{"compound": "bare C54-TiSi2(001) vs. a-HfO2 (6.7 OH/nm²)", "system": "initial uptake of MoO2Cl2 after the inhibitor 3-hexyne (100 Pa; a full layer wherever it stays), precursor pressure at the surface 10 Pa", "method": "transition-state theory on optB88-vdW//r2SCAN+rVV10 (no better than guessing on published processes)", "remark": "r2SCAN+rVV10 missed its lab check on sticking probabilities; first steps on ideal surfaces, not a film's selectivity; one patch of a glass that a learned potential made; the slab has a lower form; this approach missed its lab check on selectivity; uptake on TiSi2(001) may be too high", "log10 of the uptake rate on TiSi2(001) over that on HfO2 at 250 °C": 0.0, "log10 of the uptake rate on TiSi2(001) over that on HfO2 at 400 °C": 0.0}